Simulation summary

formula & symmetry & functional & heat of formation [eV per atom] \\
\hline
Pd8Au2As & P4/mmm & DFT (r2SCAN) & -0.19 \\